Crystal  Space group  Functional  Magnetic moment [μB/atom]
Nb₄CuGe  I422  DFT (r2SCAN)  0.00
Ti₅MoAu₂  P4̄m2  r2SCAN+rVV10  0.00
SrSbS₂Cl  Pnma  DFT (r2SCAN)  0.00
LaIrC  P4/mmm  r2SCAN+rVV10  0.00
CsF₃  Pa3̄  DFT (r2SCAN)  0.00
ZrO(CO₃)  Amm2  r2SCAN+rVV10  0.00
SrGaH₅  R3̄c  r2SCAN+rVV10  0.00
Li3AuS2  P42/mcm  r2SCAN+rVV10  0.00
LiInSnTe₄  I4̄  r2SCAN+rVV10  0.00
CaMoTeO₆  P4̄2₁m  r2SCAN+rVV10  0.00
Ge₂Br  P3̄m1  vdW-DF-cx  0.00
NaSbO2  P21/m  HSE06+D3  0.00
Sr₂LaAlO₅  Ima2  DFT (r2SCAN)  0.00
RbBrO₃  R3m  r2SCAN+rVV10  0.00
ZrGeTe₄  Cmc2₁  rev-vdW-DF2  0.00
Nb₂₂Cd₅C₂₂  I4/mmm  DFT (r2SCAN)  0.00
TiOI₂  Imm2  optB86b-vdW  0.00
Ti₃NbCN₃  R3m  DFT (r2SCAN)  0.00
InSCl  Pmmn  r2SCAN+rVV10  0.00
BaGeP₂S₆  P2₁  DFT (r2SCAN)  0.00
GdMnOsH6  F-43m  DFT (r2SCAN)  0.33
Ca(N₃)₂  Fddd  DFT (r2SCAN)  0.00
MgPuO₄  Cmmm  DFT (r2SCAN)  0.00
Li₃Be₂Si₂  R3̄m  DFT (r2SCAN)  0.00
KBaNbO₄  I4mm  DFT (r2SCAN)  0.00
Hg₂SnF₆  I4/mmm  DFT (r2SCAN)  0.00
ZrAuIn₂  P4/mmm  DFT (r2SCAN)  0.00
LiNb₂N₃  Immm  DFT (r2SCAN)  0.00
SrCa3Pt  Pm-3m  DFT (r2SCAN)  0.00
MnFe4CoSi2  R3m  DFT (r2SCAN)  1.50
YZrSe₂  R3̄m  DFT (r2SCAN)  0.00
K₂P₂S₆  Immm  optB86b-vdW  0.00